We ran r2SCAN on La2MgPd4Al3 in #115 and found that its bare conduction-electron plasma energy Ep is 4.27 eV, its minimum principal-axis bare plasma energy ħω_p,min is 3.09 eV, its position of the lowest plasmon resonance is 11.97 eV, its Q_LSP (−ε′/ε″) at 633 nm is 0.74, its solar absorptivity of the opaque material is 33 % and its fraction of daylight transmitted by a 10-nm-thick film is 39 %. We ran r2SCAN+rVV10 on RbRhNpSe3 in #11 and found that its electron occupation of the 4p subshell per rubidium atom is 6.0, its normalized first moment of the occupied Rb 4p projected density of states about EF is -11.36 eV, its electron occupation of the 4d subshell per rhodium atom is 8.2, its normalized first moment of the occupied Rh 4d projected density of states about EF is -2.60 eV, its electron occupation of the 6d subshell per neptunium atom is 2.2 and its electron occupation of the 5f subshell per neptunium atom is 4.1. We ran r2SCAN on Nb4Cr2Al3C3 in #15 and found that its ⟨q_Bader⟩(Nb) is 1.10 e, its ⟨q_Bader⟩(Cr) is 0.66 e, its ⟨q_Bader⟩(Al) is -0.16 e and its ⟨q_Bader⟩(C) is -1.74 e. When BeCdSn2As4 in #121 is calculated with r2SCAN+rVV10, the average volume of beryllium atoms by Bader partitioning is 2.7 Å³, the average volume of cadmium atoms by Bader partitioning is 22.5 Å³, the average volume of tin atoms by Bader partitioning is 24.5 Å³ and the average volume of arsenic atoms by Bader partitioning is 30.9 Å³. When Y4PdTeSe2 in P2/m is calculated with r2SCAN+rVV10, the R(450 nm) is 30 %, the R(550 nm) is 28 %, the R(633 nm) is 33 % and the R(650 nm) is 34 %. When Cu4AuGa2 in Immm is calculated with r2SCAN, the mean atomic volume is 13.7 Å³ per atom. When Mn2VSbO6 in #14 is calculated with r2SCAN+U, the electron occupation of the 3d subshell per manganese atom is 5.2, the Mn 3d-band center vs. VBM (occupied states) is -2.77 eV, the electron occupation of the 3d subshell per vanadium atom is 3.1, the V 3d-band center vs. VBM (occupied states) is -2.14 eV, the electron occupation of the 5s subshell per antimony atom is 0.7 and the Sb 5s-band center vs. VBM (occupied states) is -9.49 eV. We ran r2SCAN on FeIr6Ga in #123 and found that its density of electronic states at εF is 0.90 per eV per atom. When VSe2 (vanadium diselenide) in #12 is calculated with r2SCAN+rVV10, the real part of the dielectric constant at a wavelength of 633 nm is 4.2 and the ε2 at 633 nm is 12. We ran r2SCAN on CrFeAlB2 in #38 and found that its imaginary dielectric function ε2 (interband only) at 3 eV is 13 and its imaginary dielectric function ε2 (interband only) at 5 eV is 13. We ran r2SCAN on β-lead orthovanadate and found that its average volume of lead atoms by Bader partitioning is 21.8 Å³, its average volume of vanadium atoms by Bader partitioning is 7.5 Å³ and its average volume of oxygen atoms by Bader partitioning is 15.2 Å³. We ran r2SCAN on HfTa2Nb3 in P4/mmm and found that its lightness (L*) is 76, its CIELAB a* is 7, its b* value is 4 and its C* (CIELAB color) is 8. When TiRhGa5 in #123 is calculated with r2SCAN, the shortest Rh–Ga distance is 2.49 Å, the nearest-neighbour Ga–Ga distance is 2.79 Å and the shortest Ti–Ga distance is 2.79 Å. We ran r2SCAN on TaNb5C4 in #12 and found that its lightness (L*) is 77, its CIELAB a* is 0.00, its b* value is 4 and its C* (CIELAB color) is 4. We ran r2SCAN on Pd4Zn2GaSn in #123 and found that its shear modulus is 34.0 GPa, its modulus of elasticity in tension is 94.9 GPa, its transverse contraction ratio is 0.40, its density is 10.3 g/cm^3, its bulk modulus −V(∂P/∂V) is 152 GPa and its universal anisotropy is 3.6. We ran r2SCAN on Mg2TaPt9 in P4/mmm and found that its shortest Mg–Pt distance is 2.75 Å, its nearest-neighbour Pt–Pt distance is 2.76 Å and its shortest Ta–Pt distance is 2.76 Å. When La4Fe3IrSi4 in #115 is calculated with r2SCAN, the N(EF) including spin-orbit coupling is 0.67 per eV per atom and the atomisation energy per atom including spin-orbit effects is 5.12 eV atom⁻¹. We ran r2SCAN+U shifted to the HSE06 gap on Sr3Co2NbO9 in #5 and found that its calculated energy difference ΔE (absorption onset minus band gap) is 0.00 eV, its optical absorption edge at 10 μm⁻¹ (direct transitions only) is 1.40 eV, its direct absorption coefficient at 589 nm is 22 per μm and its η_max of an ideal 0.5 μm thick solar cell (direct transitions only) is 33.0 %. When Sc3Zr2In in #26 is calculated with r2SCAN, the bulk modulus K is 74 GPa. We ran r2SCAN+SOC on Sc2MnPt3Si4 in P-4m2 and found that its magnetocrystalline anisotropy energy per unit volume is 1.72 MJ/m³ and its magnetic anisotropy energy (MAE) is 1.7 meV per magnetic atom. We ran r2SCAN+rVV10 on C14H14B2N2O12Pt in #2 and found that its ⟨q_Bader⟩(N) is -1.38 e, its ⟨q_Bader⟩(H) is 0.34 e, its ⟨q_Bader⟩(Pt) is 0.94 e, its ⟨q_Bader⟩(B) is 2.32 e, its ⟨q_Bader⟩(C) is 0.55 e and its ⟨q_Bader⟩(O) is -1.27 e. We ran r2SCAN on CsLu2F8 in #65 and found that its mh* (∥ c) is 4.4 m_0 and its hole effective mass along [100] is 10 m_0. When YScAg6 in #12 is calculated with r2SCAN, the density of electronic states at εF is 0.47 per eV per atom. We ran r2SCAN on Hf4Ga3Al in Pmm2 and found that its stiffness matrix element C11 is 219 GPa, its stiffness matrix element C12 is 111 GPa, its stiffness matrix element C13 is 53.2 GPa, its stiffness matrix element C22 is 168 GPa, its stiffness matrix element C23 is 83.0 GPa and its stiffness matrix element C33 is 289 GPa. We ran r2SCAN on PdGaAl in #107 and found that its lightness (L*) is 79, its CIELAB a* is 1, its b* value is 0.00 and its C* (CIELAB color) is 1. When Mg3Rh2Ag in #123 is calculated with r2SCAN, the real part of the dielectric constant at a wavelength of 633 nm is -12 and the ε2 at 633 nm is 14. When NZP-type PbZr4(PO4)6 is calculated with r2SCAN, the average volume of lead atoms by Bader partitioning is 24.1 Å³, the average volume of zirconium atoms by Bader partitioning is 10.1 Å³, the average volume of phosphorus atoms by Bader partitioning is 2.8 Å³ and the average volume of oxygen atoms by Bader partitioning is 16.9 Å³. When double perovskite Sr2FeIrO6 in #14 is calculated with r2SCAN+U, the relative change in magnetic moment per unit volumetric strain, (dM/M)/(dV/V) is 0.02 and the bulk modulus −V(∂P/∂V) is 175 GPa. When Mg(NO3)2·2H2O in P21/c is calculated with r2SCAN+rVV10 shifted to the HSE06 gap, the zero-frequency electronic refractive index is 1.59, the ion-clamped dielectric constant is 2.52, the optical constant n at 589 nm is 1.61, the Δn (long-wavelength limit) is 0.205, the birefringence at 589 nm is 0.219 and the V-number is 43. We ran r2SCAN on MnRh6Zn in #123 and found that its ΔHf is -0.18 eV atom⁻¹. We ran r2SCAN on Sr3Al2P4 in C2/c and found that its Vzz at the Al nucleus is 0.47 ×10²¹ V/m², its asymmetry parameter of the electric field gradient at Al is 0.61, its Al NQCC (absolute value) is 1.65 MHz and its maximum aluminum nuclear quadrupole resonance (NQR) frequency is 0.465 MHz. We ran r2SCAN+rVV10 on BiSiSe3 in R-3 and found that its hole effective mass in the ab plane is 0.93 m_0 and its mh* (∥ c) is 0.31 m_0.